Compound; Space group; Functional; Remark; Magnetization M [μ_B/atom]
hexagonal NiPdO2; P63/mmc; r2SCAN; the magnetic order is undecided; 0.00